Calculated properties

1. Al1 N1 Ti2 [P6₃/mmc], Sn_N: DFT-r2SCAN (remark: not checked against measurements) solution energy (against bulk Sn and N2) 10.42 eV
2. RhAl [Pm-3m], Y on Rh's site, rich limits set by the pure elements or spontaneous vacancies, ignoring other compounds: DFT-r2SCAN (remark: not checked against measurements; may not be converged with the cell's size) solution energy (Rh-rich, Y from bulk Y) 3.96 eV, solution energy (Al-rich, Y from bulk Y) 2.18 eV
3. amorphous As2Se3, one N2 molecule, at one cell's lowest site, centred 2.8 Å from the nearest atom of the undisturbed glass, closest contact N to As 3.12 Å: PBE0-D3(BJ) on r2SCAN+rVV10 geometries (remark: not checked against measurements; a learned potential made the glass) solution energy (from the free gas, negative if bound) -0.19 eV
4. Ru2Al3 [I4/mmm], interstitial Ar, most stable site, Ar next to 2 Al and 4 Ru, host Al displaced off the lattice sites, Ar taken from Ar gas: r2SCAN+rVV10 on rescaled r2SCAN geometries (remark: not checked against measurements; the small cell strains the interstitial, raising its energy) solution energy (without zero-point energy) 11.01 eV, solution energy (with zero-point energy from r2SCAN) 11.05 eV